compound & space group & system & theory & remark & result \\
\hline
hydroxylated (101) face of α-cristobalite SiO₂ with 4.9 OH nm⁻² present as single silanols & - & band of the O-H stretch of weakly hydrogen-bonded OH bonded to Si (the higher in wavenumber of 2 such; 2 modes per cell) at the reacting site after the step O-H* + HfCp2Me2 → O-Hf(C5H5)2Me* + CH4, supercell cross-section 1.6 nm² & rev-vdW-DF2 & not checked against measurements; the product may have lower forms & infrared intensity (per cell, field normal to the surface) 58 km/mol \\
a single Mn adatom on W(110) under 1.5% of biaxial tension & - & - & r²SCAN+rVV10 & this method missed its lab check on metal adatoms & adsorption energy from the free atom (negative if bound) -3.596 eV \\
hydroxylated monoclinic HfO₂(1̄11) surface bearing 2.3 terminal OH and 2.3 bridging OH per nm² & - & reaction O-H* + O-Mg(C5H5)* → (O)2Mg* + CpH (later ligand exchange; following O-H* + MgCp2 → O-Mg(C5H5)* + CpH; the grafted Mg is bonded to two O and one OH of the surface), slab area 1.31 nm² per cell & r²SCAN+rVV10 & - & zero-point correction to the activation barrier -0.07 eV; zero-point correction to the reaction energy (to the separated products) -0.01 eV \\
MoF₅–F bond-breaking step MoF₆* → MoF₅* + F* on Si-terminated Mo₃Si(110) with 3.0 N(CH₃)₂ nm⁻² preadsorbed & - & cell cross-section 1.35 nm^2 & optB88-vdW//rev-vdW-DF2 & the same calculation in rev-vdW-DF2 missed its lab check on clean surfaces' barriers; the layer rearranges into a higher form than its reference, and a lower one may exist; any barrier to entering the layer is left out & energy of the transition state relative to the gas-phase reactant -1.64 eV \\
gas-phase reaction of platinum acetylacetonate, Pt(acac)2, with CH₃ to form Pt(CH₃C(O)CHC(CH₂)O)(acac) and CH₄ & - & acac: acetylacetonate & r²SCAN-D4//ωB97X-D3(BJ) & the same calculation in ωB97M-V missed its lab check on transition metals' reaction enthalpies & reaction enthalpy at 298 K -51.3 kJ/mol \\
4H-CSi & P6₃mc & Al-C pair (Al(Si)–Cᵢ), 4H polytype, charge +3, Cs symmetry, local vibrational mode: the highest of 7 found about its light atoms, an asymmetric C-C-C stretch & PBEsol at r²SCAN's lattice & further local modes may be missing & harmonic wavenumber 1659 cm-1 \\
EtOH adsorbed on GaN(0001), with three Cl for every four top Ga atoms & - & coverage 0.95 per nm², intact & HSE06-D3//r²SCAN+rVV10 & not checked against measurements; the slab has an unscreened polarization field; a bond of the surface opens & adsorption energy (negative if bound) -0.80 eV \\
β-Si3N4(0001) with 6.0 NH2 and 6.0 NH per nm² & - & Cl atom (in Cl3H3N2W; bonded to W; one of 3 alike) of the adsorbed product of the step N-WCl4* + N2H4 → N-WCl3(NHNH2)* + HCl (earlier: WCl5 binds at N-H and loses Cl as HCl), coverage 0.67 per nm² & HSE06 ΔSCF on r²SCAN+rVV10 geometries & not checked against measurements; the product may have lower forms & core-level Cl 2p3/2 binding-energy shift (relative to Cl bonded to H in gaseous HCl) -5.25 eV \\
hexagonal GeO₂ & - & N-Y pair (N(O)–Y(Ge)), lowest-energy configuration for each charge state & r2SCAN & the pair may not be bound; its two charges lie on unlike sites or axes; not checked against measurements & transition level above valence band (0/-1) 2.67 eV; pressure coefficient of the transition level's height above the valence band (0/-1) 11 meV/GPa; pressure coefficient of the transition level's depth below the conduction band (0/-1) 31 meV/GPa \\
hydroxylated alpha-Al₂O₃ (0001) carrying 15.3 × 10¹⁴ bridging OH/cm² & - & band of the O-H stretch of hydrogen-bonded OH bonded to two Al (one mode per cell) at the reacting site after the step O-H* + HfCl4 → O-HfCl3* + HCl, supercell cross-section 1.4 nm² & PBEsol & not checked against measurements; the product may have lower forms; rough, from few k-points & infrared intensity (per cell, summed over both in-plane directions) 260 km/mol \\
Ru & Fm3̄m & under (001)[110] shear, all other stress components relaxed & r2SCAN & past the first instability in r2SCAN & strain normal to the plane (at 7% shear strain) 0.8 %; strain normal to the plane (at 10.5% shear strain) 1.8 %; strain normal to the plane (at 14% shear strain) 3.0 %; strain normal to the plane (at 17.5% shear strain) 4.3 %; strain normal to the plane (at 21% shear strain) 5.9 %; strain normal to the plane (at 24.5% shear strain) 7.6 % \\
bare Mo(110) slab & - & Co atom (in C5H5Co; bonded to 5 C, and to 4 Mo of the surface) of the adsorbed product of the step CoCp2 → Co(C5H5)* + C5H5*, at a coverage of 0.89/nm² & RPBE ΔSCF on r²SCAN+rVV10 geometries & not checked against measurements; the product may have lower forms; less sure for a transition metal in a compound & core-level Co 2p3/2 binding-energy shift (relative to Co bonded to 7 C in gaseous CoCp(CO)2, after adding the adsorbate-free surface's work function) -3.29 eV \\
α-OSn & - & Pt interstitial defect & DD-RSH-CAM & a lower state may be missing; a further charge may be stable; a charge may not be stable; this method missed its lab check & highest stable charge 1 e; lowest stable charge 0.00 e \\
Si_2Ge≡Ge• dangling bond with added Cl, near the SiO₂/relaxed Si₀.₇₅Ge₀.₂₅(001) interface & - & in the Si₀.₇₅Ge₀.₂₅, 0.9 Å away from interface 1 & HISS & one site in one model; the site was built around H, so may be tight; a lower structure may be missing; not checked against measurements & passivation reaction energy (negative if exothermic) exchanging atoms with Cl2 molecules (Fermi level at mid-gap of Si0.75Ge0.25) -2.14 eV; passivation reaction energy (negative if exothermic) from HCl, releasing 1/2 H2 (Fermi level at mid-gap of Si0.75Ge0.25) -1.12 eV \\
gaseous Co(CO)2(NO)(PMe3) & - & name: dicarbonyl(nitrosyl)(trimethylphosphine)cobalt & ωB97M-V//ωB97X-D3(BJ) & spin-contaminated & Co 3d share of the orbital emptied by vertical ionization 33 %; O 2p share of the orbital emptied by vertical ionization 27 %; N 2p share of the orbital emptied by vertical ionization 26 %; C 2p share of the orbital emptied by vertical ionization 8 %; share of the orbital emptied by vertical ionization that lies outside the free atoms' occupied shells 4 %; root-mean-square radius of the orbital emptied by vertical ionization 1.8 Å \\
interstitial H in amorphous In-Ga-Zn-O with an In:Ga:Zn atomic ratio of 2:1:3 & - & model 5 (162 atoms/cell), Fermi level at EC, reservoir ½H₂ & HISS & a learned potential made the glass; the activation energy is too high, to judge by measurements & lowest formation energy plus long-range migration barrier (charge +1) 0.57 eV \\
Al(C₂H₅)₂F/D0_23-ZrAl₃(110) (Al-terminated) & - & - & RPBE//rev-vdW-DF2 & the same calculation in rev-vdW-DF2 missed its lab check; some starts fell apart, so it may be short-lived & adsorption energy (negative if bound) -0.71 eV; formation energy (against Al(s), CH4(g), HF(g) and H2(g)) 1.22 eV \\
a-InZnO (In:Zn = 2:1) & - & O atom (neighbours Zn at 1.94 Å (which has 4 O), Zn at 1.98 Å (4 O), In at 2.04 Å (5 O); 3.44 Å from the defect) at interstitial H (charge -1; as H on metal; nearest metals Zn at 1.7 Å, In at 1.9 Å, Zn at 2.8 Å, Zn at 3.0 Å and Zn at 3.4 Å) & LAK ΔSCF on r²SCAN geometries & not checked against measurements; a learned potential made the glass; usually not the lowest form at this charge; includes a lasting rearrangement of the glass; without the cell's charged background, about 0.2 eV higher per unit of positive charge & core-level O 1s binding-energy shift (relative to its element's mean in the defect-free film) -0.10 eV \\
Ruddlesden-Popper-type Sr₅Ti₄O₁₃ with calcium substituting for 4 of the strontium atoms in 2 formula units & - & lowest-energy ordering found, stress-free, space group C2221, RP reference cell with a ≤ b & PBEsol on r²SCAN+rVV10 geometries & this method missed its lab check & optical permittivity along a 5.89; optical permittivity along b 5.89; optical permittivity along c 5.69 \\
non-crystalline Ga₂O₃ & - & Ga atom (bonded to 4 O; 2.55 Å from the defect) at an O vacancy (charge +2; the missing O was bonded to 3 Ga; nearest metals Ga at 2.0 Å, Ga at 2.2 Å, Ga at 2.6 Å, Ga at 3.1 Å and Ga at 3.4 Å) & LAK on r²SCAN geometries & such values missed their lab check; a learned potential made the glass & quadrupole coupling C_Q of ⁷¹Ga 32.8 MHz \\
reaction Mo(C6H6)2(g) + 8/3 SiH3Cl(g) → MoSi2(s) + 2 C6H6(g) + 2/3 SiCl4(g) + 4 H2(g) & - & - & RPBE//rev-vdW-DF2 & this method missed its lab check, putting depositions too far uphill & electronic reaction energy -3.24 eV; reaction free energy with each gas at 1 bar (200 °C) -4.85 eV; reaction free energy with each gas at 1 bar (300 °C) -5.16 eV; reaction free energy with each gas at 1 bar (400 °C) -5.47 eV \\
gaseous B2(OH)4 & - & name: tetrahydroxydiboron & G0W0@ωB97X-D3(BJ)//ωB97X-D3(BJ) & - & binding energy of occupied level 7 (counted from the highest, with levels of like energy grouped) 15.4 eV; binding energy of occupied level 8 (counted from the highest, with levels of like energy grouped) 18.6 eV; binding energy of occupied level 9 (counted from the highest, with levels of like energy grouped) 19.2 eV; binding energy of occupied level 10 (counted from the highest, with levels of like energy grouped) 19.7 eV \\
amorphous In-Ga-Zn-O (In:Ga:Zn = 3:1:1) & - & O atom (bonded to 2 In and 1 Zn; 3.30 Å from the defect) at interstitial H (charge -1; as H on metal; nearest metals In at 1.8 Å, In at 1.9 Å, In at 3.1 Å, In at 3.3 Å and Ga at 3.4 Å) & r2SCAN & such values missed their lab check; a learned potential made the glass; usually not the lowest form at this charge & quadrupole coupling C_Q of ¹⁷O 3.34 MHz; field-gradient asymmetry η 0.24 \\
HCO on acac-precovered Rh(111) (1.3 acac/nm²) & - & 1.57 nm² cell, acac: acetylacetonate & RPBE//rev-vdW-DF2 & the same calculation in rev-vdW-DF2 missed its lab check on clean surfaces & formation energy (against CH4(g), H2O(g) and H2(g)) 1.92 eV \\
glassy GeS₂ & - & reaction Ge-S + NH3 → Ge-NH2 + H-S of one molecule with one Ge-S bond, scission of a representative 2.22 Å bond, with 4 S around the attacked germanium and 2 Ge subtending 100° at the leaving sulfur & r²SCAN+rVV10 & a learned potential made the glass; other bonds change too; the highest of 2 saddles & zero-point correction to the transition-state energy (relative to the free gas and the empty glass) 0.09 eV \\
F on O's site in amorphous InGaZnO4 of low density (4.75 g/cm³) & - & at an O site originally bonded to Ga at 1.82 Å, In at 2.07 Å, In at 2.17 Å & r2SCAN & a learned potential made the glass; not checked against measurements; one site in one model & Fermi level, counted upwards from the conduction band minimum, at which the ion takes two electrons and parts into a neutral O vacancy and a distant ion (charge +1) 0.37 eV \\
second transition state in the aqueous cleavage of the Si-N bond of Si(CH3)2(NH2)-NHSiH3 (a cluster model of SiCN) by HF with H3PO4 & - & 3 further explicit waters, etchant at 1 mol/L, its parts already together, associative path; at this point: H transfer & B3LYP-D4/C-PCM & - & Si-N distance (bond to the leaving group) 1.807 Å; magnitude of the imaginary frequency 496 cm-1 \\
bixbyite In2O3 & Ia-3 & Os on In's site, on the In site with 6 O neighbours at a mean 2.18 Å, net spin 3 μB at charge +2 and 2 μB at charge +1 & HISS & this method missed its lab check & transition level above valence band (+2/+1) 2.49 eV; transition level below conduction band (+2/+1) 1.06 eV \\
free sheet of graphene & - & one impact of a neutral 25 eV Ar atom, impact along the surface normal, aimed at 0.1 Å from the centre of the broadest gap between the top-lying atoms, b = 1.32 Å and b = 1.36 Å relative to two top C atoms, slab at 0 K & r²SCAN molecular dynamics & one trajectory, not a mean & greatest depth of the Ar (below the host's highest atom, negative above it) -0.86 Å; closest approach of the projectile to any C atom 1.92 Å; greatest recoil energy of any of the slab's C atoms 2.18 eV \\
otherwise clean InN(112̄0) surface & - & reaction NH3(g) + Cl* → NH2* + HCl(g) (exchange with a surface group; the molecule's H atom bonds to the surface group's Cl atom, and the rest of the molecule stays on the surface) at a surface In atom, next to an H-covered N atom, in-plane cell area 1.40 nm² & r²SCAN+rVV10 & the reference surface relaxed to a lower form; the surface rearranged as it relaxed & zero-point correction to the adsorption energy before reaction 0.12 eV; zero-point correction to the reaction energy (from the separated reactants to the separated products) -0.09 eV \\
protonolysis reaction PtF₆(g) + HCOOH(g) → Pt(HCOO)F₅(g) + HF(g) & - & - & r²SCAN-D4//ωB97X-D3(BJ) & the same calculation in ωB97M-V missed its lab check on transition metals' reaction enthalpies; strong spin-orbit coupling is left out & reaction enthalpy at 298 K -51.6 kJ/mol \\
a-InGaO (In:Ga = 1:5) & - & O atom (bonded to 3 Ga; 3.21 Å from the defect) at an O vacancy with two H 4.2 and 7.2 Å away (charge +2; as one H on metal and a hydroxyl; the missing O was bonded to 3 Ga; the metals nearest to the vacant site are Ga at 1.9 Å, Ga at 2.2 Å, Ga at 2.3 Å, Ga at 3.0 Å and Ga at 3.0 Å) & r2SCAN & such values missed their lab check; a learned potential made the glass & quadrupole coupling C_Q of ¹⁷O 4.19 MHz; field-gradient asymmetry η 0.56 \\